DFT results

transition-state theory on ωB97M-V//r2SCAN+rVV10 run on amorphous Al2O3 with 7.2 OH per nm², reaction O-H* + Mo(NtBu)2(NMe2)2 → O-Mo(NtBu)2(NMe2)* + HNMe2 (Mo(NtBu)2(NMe2)2 = bis(tert-butylimido)bis(dimethylamido)molybdenum) at a full inhibitor layer of bis(dimethylamino)dimethylsilane (bound by SiMe2(NMe2)2 + H* → SiC4H12N* + C2H7N; 1.8 per nm²), 1.11 nm² cell, gas at 10 Pa (remark: not checked against measurements; an unconfirmed saddle; one patch of a glass that a learned potential made; the slab has a lower form; with estimated vibrations) finished: log10 of the reverse rate constant in s⁻¹ at 250 °C = 8.4, log10 of the reaction probability per impingement at T = 250 °C = -13.7